Simulation summary

bare Pt(111), reaction Ru(tmm)(CO)3 → C7H5O3Ru* + H* (by C-H scission; Ru(tmm)(CO)3 = tricarbonyl(trimethylenemethane)ruthenium) at a full inhibitor layer of trimethoxy(propyl)silane (bound by Si(nPr)(OMe)3 → SiC6H15O3* + ½ H2; 1.8 per nm²), 1.67 nm² cell
functional: r²SCAN+rVV10
remark: an unconfirmed saddle
q$_{B}$(reacting Pt, TS) from Bader charge analysis: 0.12 e
q$_{B}$(reacting C, TS) from Bader charge analysis: -0.15 e
q$_{B}$(reacting H, TS) from Bader charge analysis: 0.07 e